{"formula": "monoclinic Mg4ZnS2SeTe2", "sg": "No. 8", "xc": "GGA-PBEsol", "cell volume per atom [Å3/atom]": 26.2}
{"formula": "orthorhombic CaMgSe2", "sg": "No. 63", "xc": "HSE", "cell volume per atom [Å3/atom]": 25.5}
{"formula": "monoclinic KLa2NbO6", "sg": "No. 12", "xc": "Hartree-Fock", "lowest zone-center optical phonon frequency (negative if imaginary) [cm⁻¹]": 91.19}
{"formula": "trigonal RuPt3Ni2", "sg": "No. 156", "case": "cell parameters taken from RuCo3Ni2", "xc": "LAK", "density of states within about 0.2 eV of the Fermi energy [states/eV per atom]": 0.801, "near-EF spin polarization [%]": -29.08, "maximum spin magnetic moment on a single atom [Bohr magnetons]": 0.950}
{"formula": "3R-MoS2", "sg": "No. 160", "case": "+1.2% shear deformation between [1-100] and [0001]", "xc": "PET-OMat-S+D3(BJ) (machine-learned potential)", "lowest zone-center optical phonon frequency (negative if imaginary) [cm⁻¹]": 283.4}
{"formula": "SiGe9", "sg": "I-4m2", "case": "-1.6% uniaxial strain along [110]", "xc": "GFN1-xTB (tight binding)", "cell volume per atom [Å3/atom]": 24.0}
{"formula": "cubic Na4Cl3Br", "sg": "No. 221", "xc": "r²SCAN", "cell volume per atom [Å3/atom]": 23.2}
{"formula": "tetragonal Na2TaSBr5", "sg": "No. 107", "xc": "GGA-PBEsol", "remark": "doubtful", "hole eff. mass (directional harmonic avg.) [mₑ]": 1.293}
{"formula": "trigonal TiCrSe2", "sg": "No. 162", "xc": "DFT-LDA", "remark": "doubtful: it includes the strain energy of another functional's geometry", "E_f [eV atom⁻¹]": -0.63}
{"formula": "orthorhombic Sr2Mg2PdPtSi4", "sg": "No. 21", "xc": "HSE", "remark": "without LO-TO splitting", "highest-frequency Γ mode without LO–TO splitting [cm⁻¹]": 404}
{"formula": "orthorhombic CaYCuSe3", "sg": "No. 63", "xc": "GGA-PBEsol", "electron band mass [mₑ]": 0.81}
{"formula": "V3RuN", "sg": "Pm-3m", "xc": "HSE", "E_f [eV atom⁻¹]": -0.63}
{"formula": "tetragonal Mg3InN3", "sg": "No. 123", "xc": "TPSS", "density of states within about 0.2 eV of the Fermi energy [states/eV per atom]": 0.398}
{"formula": "rhombohedral LiSnAs", "sg": "No. 166", "xc": "PET-OMAD-S (machine-learned potential)", "c44 [GPa]": 33.43, "Poisson's ratio (Voigt–Reuss–Hill average)": 0.245, "longitudinal wave velocity of the polycrystalline aggregate [km s⁻¹]": 3.766, "speed of sound (shear waves, polycrystal) [km s⁻¹]": 2.190, "θD from elastic constants [K]": 258.8}
{"formula": "Ga3B2P5", "sg": "Imm2", "xc": "r²SCAN+rVV10", "remark": "doubtful: it includes the strain energy of another functional's geometry", "E_f [eV atom⁻¹]": -0.35}
{"formula": "tetragonal SrMgSi3", "sg": "No. 119", "case": "cell parameters taken from SrMgAl3", "xc": "r²SCAN", "density of states within about 0.2 eV of the Fermi energy [states/eV per atom]": 0.262, "polarization-averaged intraband plasma energy [eV]": 3.949, "bare in-plane plasma frequency ωp,ab [eV]": 4.064, "ωp ∥ c [eV]": 3.707, "ρ0λ averaged over transport directions [10⁻¹⁶ Ω m²]": 24.81, "basal-plane ρλ [10⁻¹⁶ Ω m²]": 23.50}
{"formula": "tetragonal Ge3Si", "sg": "No. 115", "case": "at 4 GPa", "xc": "Tersoff (force field)", "cell volume per atom [Å3/atom]": 21.0}
{"formula": "orthorhombic NbCoMo4", "sg": "No. 35", "case": "under biaxial strain of +1.6% in the (001) plane", "xc": "GGA-PBEsol", "density of states within about 0.2 eV of the Fermi energy [states/eV per atom]": 0.758, "ΔE vs. the undeformed cell [meV atom⁻¹]": 9.037, "average in-plane stress (σxx + σyy)/2 (tensile > 0) [GPa]": 5.899}
{"formula": "trigonal CaLaAuCu", "sg": "No. 156", "case": "cell parameters taken from CaLaIrCu", "xc": "r²SCAN", "basal-plane ρλ [10⁻¹⁶ Ω m²]": 13.97, "c-axis resistivity scaling figure of merit (ρ0λ) [10⁻¹⁶ Ω m²]": 18.03}
{"formula": "RbNaCdO2", "sg": "C2/m", "xc": "GGA-PBEsol", "remark": "doubtful", "hole eff. mass (directional harmonic avg.) [mₑ]": 2.538}
{"formula": "Pb2Sn2Se2TeS", "sg": "Cm", "xc": "r²SCAN", "cell volume per atom [Å3/atom]": 29.3}
{"formula": "rhombohedral Sb3Al2PAs4", "sg": "No. 160", "xc": "PET-MAD-S 1.6 (machine-learned potential)", "E_f [eV atom⁻¹]": -0.06}
{"formula": "orthorhombic LaSc3InN5", "sg": "No. 44", "xc": "PET-OMAD-S (machine-learned potential)", "E_f [eV atom⁻¹]": -1.35}
{"formula": "Li2ZnSiS2Se2", "sg": "C2", "xc": "r²SCAN", "hole eff. mass (directional harmonic avg.) [mₑ]": 1.145}